1. Cs2PbGeI2Br4 (I4/mmm): DFT-PBEsol E_f -1.2 eV atom⁻¹
2. Sr2MgB2S6 (C2/m, No. 12), (100) facet, 14.5 Å film: RPBE conduction band minimum below the vacuum level 2.8 eV